cubic titanium(IV) telluride (Fd-3m), lattice fixed to that of SnTe2 by PET-OMAD-S (machine-learned potential) => lowest zone-center optical phonon frequency (negative if imaginary) 55.50 cm⁻¹
MgMnSe2 (P-4m2), at 1 GPa by DFT (PBE) => max. Γ phonon freq. (computed cell) 286.7 cm⁻¹, largest single-site spin moment (m_max) 4.040 μ_B
monoclinic Ni2IrCoSi4 (Pm) by MACE-MPA-0 (machine-learned potential) => heat of formation -0.56 eV per atom
orthorhombic VScSi2 (Pmn21) by PET-OMat-S (machine-learned potential) => compression modulus 129 GPa